Task: estimate the PBEsol result for BaLaPd<sub>2</sub>P<sub>2</sub> (space group P-3m1, #164) (remark: without LO-TO splitting).
Answer: highest-frequency Γ mode without LO–TO splitting 294 cm-1